First-principles data

[GLLB-SC] zinc-blende AlP in F-43m: directional harmonic mean hole mass ⟨1/mh*⟩⁻¹ = 0.394 m₀
[r²SCAN] Al2ScInN4 in P4mm: directional harmonic mean hole mass ⟨1/mh*⟩⁻¹ = 0.559 m₀
[PBE] zinc silicon nitride in P3m1, #156, biaxially strained by +1% in the (10-10) plane: directional harmonic mean hole mass ⟨1/mh*⟩⁻¹ = 0.539 m₀, strain energy = 2.212 meV/atom, mean in-plane stress σ∥ (positive = tensile) = 3.362 GPa
[optB88-vdW] InAl2N3 in I-4m2, #119, under biaxial strain of -4.5% in the (001) plane, other dimensions fixed (remark: doubtful): directional harmonic mean hole mass ⟨1/mh*⟩⁻¹ = 0.585 m₀
[r²SCAN] 3C-carborundum in F-43m, #216: directional harmonic mean hole mass ⟨1/mh*⟩⁻¹ = 0.465 m₀ [observed: hole mass 0.45 m_e (3C)]
[LDA] hexagonal lanthanum oxysulphide, under biaxial strain of +2.4% in the (0001) plane, other dimensions fixed: directional harmonic mean hole mass ⟨1/mh*⟩⁻¹ = 1.679 m₀
[PBE] TiSi3C4 in P-4m2, -1% biaxial strain in the (001) plane: directional harmonic mean hole mass ⟨1/mh*⟩⁻¹ = 0.648 m₀, strain energy = 2.737 meV/atom, mean in-plane stress σ∥ (positive = tensile) = -3.686 GPa
[optB88-vdW] AlBN2 in P-4m2, #115, under biaxial strain of +2% in the (110) plane, other dimensions fixed: directional harmonic mean hole mass ⟨1/mh*⟩⁻¹ = 0.703 m₀, strain energy = 11.82 meV/atom, mean in-plane stress σ∥ (positive = tensile) = 11.38 GPa
[PBEsol] delafossite CuInO2 in R-3m (remark: doubtful): directional harmonic mean hole mass ⟨1/mh*⟩⁻¹ = 3.155 m₀
[GLLB-SC] InAlP2 in P3m1, +1.6% biaxial strain in the (0001) plane: directional harmonic mean hole mass ⟨1/mh*⟩⁻¹ = 0.379 m₀
[r²SCAN] NaN3 in R-3m: directional harmonic mean hole mass ⟨1/mh*⟩⁻¹ = 2.120 m₀
[WC] rhombohedral perovskite potassium metaniobate (remark: doubtful): directional harmonic mean hole mass ⟨1/mh*⟩⁻¹ = 1.680 m₀
[PBEsol] CaAlSiH in P3m1, #156, fixed SrAlSiH cell (remark: doubtful: the gap is so narrow that the bands may be inverted): directional harmonic mean hole mass ⟨1/mh*⟩⁻¹ = 0.358 m₀
[PBEsol] NaTlO2 in R-3m, at 4.5 GPa: directional harmonic mean hole mass ⟨1/mh*⟩⁻¹ = 1.059 m₀
[GLLB-SC] MgZn2S3 in I-4m2, #119: directional harmonic mean hole mass ⟨1/mh*⟩⁻¹ = 0.538 m₀
[LAK] NaNGeO in R3m, #160: directional harmonic mean hole mass ⟨1/mh*⟩⁻¹ = 1.438 m₀